Calculations on a neutral C-site vacancy (next to 1 Si) in trigonal SnCSi in P3m1, no. 156 (24-site supercell, all Δμ = 0 relative to the elemental phases) with r2SCAN meta-GGA (remark: doubtful: it includes the strain energy of another functional's geometry) yield an E_form of 0.89 eV.